First-principles data

With r²SCAN, we obtain for the (210) surface of MnFe2B (Pnma) an E_vac − EF of 3.71 eV.
With r²SCAN, we obtain for the (40-1) surface plane of monoclinic La2BC (No. 12) an E_vac − EF of 2.71 eV.
With r²SCAN, we obtain for the (110) surface plane of cubic KBaRhMoO6 (No. 216) an E_vac − EF of 5.18 eV.
With r²SCAN, we obtain for the (100) surface of Mn5Ga2Si (I4/mmm) an E_vac − EF of 4.51 eV.
Calculations on the (10-13) surface plane of hexagonal LaPd5 (No. 191) with r²SCAN yield an E_vac − EF of 4.20 eV.
With optB86b-vdW, we obtain for the (0001) surface plane of trigonal TaMoTe2S2 (No. 164) an E_vac − EF of 6.13 eV.
With r²SCAN, we obtain for the (210) surface plane of cubic Ba2ZnTaO6 (No. 225) an E_vac − EF of 5.43 eV.
With r2SCAN+rVV10, we obtain for the (0001) surface of Cs2AuH2 (R-3m) an E_vac − EF of 2.13 eV.
Calculations on the (001) surface plane of tetragonal KNiGa4Ge2 (No. 123) (spin-restricted) with r²SCAN yield an E_vac − EF of 2.17 eV.
With GGA-PBEsol, we obtain for the (711) surface plane of monoclinic ZrPt5Al (No. 12) an E_vac − EF of 5.08 eV.
With r²SCAN, we obtain for the (210) surface plane of orthorhombic perovskite SrRhO3 an E_vac − EF of 4.80 eV.
With r²SCAN, we obtain for the (0001) surface plane of hexagonal BaNi5Ga3 (No. 187) (spin-restricted) an E_vac − EF of 1.79 eV.
With r²SCAN, we obtain for the (301) surface plane of tetragonal Na8Ca (No. 139) an E_vac − EF of 2.90 eV.
Calculations on the (001) surface plane of tetragonal Rh2InGa (No. 123) with r2SCAN+rVV10 yield an E_vac − EF of 3.88 eV.
With r²SCAN, we obtain for the (111) surface plane of orthorhombic Ca2PtSi3 (No. 69) an E_vac − EF of 3.86 eV.
With r²SCAN, we obtain for the (111) surface plane of cubic IrAl2 (No. 225) an E_vac − EF of 4.27 eV.